Calculated properties

Within r2SCAN meta-GGA, Ni2Zr3Ge4 (C2/m, no. 12) is found to have a volume of 16 Å³ per atom. BaYPt2P2 (P-3m1, no. 164) was studied in mBEEF, where its density of states within about 0.4 eV of the Fermi level equals 0.293 states/eV per atom. Within HSE06 hybrid DFT, a (101) slab of Mg3RhAg2 (thickness ≈ 9 Å, indices referred to the ordered cell, Au substituted for the outermost Ag) is found to have a calculated band gap of 0.0 eV. Within r2SCAN meta-GGA, a (10-11)-oriented hexalithium uranate surface (R-3m, no. 166) (slab thickness = 10.3 Å) is found to have a calculated smallest direct gap of 2.398 eV. Within HSE06 hybrid DFT, Ba-site Cs (Cs_Ba) (7-fold site) in Ba3VO6 (Cmc2_1, no. 36) (8.33% Cs doping) (remark: doubtful) is found to have a calculated widest gap near the Fermi level of 1.487 eV. Sn-site Sb (Sb_Sn) (site 2 of 2) in AgCu5Sn2 (Pmm2, no. 25) (12.5% Sb doping) was studied in r2SCAN meta-GGA (remark: doubtful: the cells may differ in a second way, such as a distortion that only some of them made, so their differences needn't come from the stated change), where its lattice constant a equals 4.309 Å, its lattice constant b equals 5.781 Å, its lattice constant c equals 4.839 Å, its mean distance from the doped site to its 12 nearest neighbours equals 2.907 Å and its change in volume per atom equals 0.836 %. Within mTASK, Fe substituting for Al in AgAlO2 (P63/mmc) (1 in 8) is found to have a net spin moment of the cell of 5 μB and a largest spin moment on one atom of 4.274 μB. Within HSE06 hybrid DFT, Si-site Ag (Ag_Si) in titanium disilicide (P3_212, no. 153) (substitution level 1/18) is found to have a density of states within about 0.4 eV of the Fermi level of 0.376 states/eV per atom.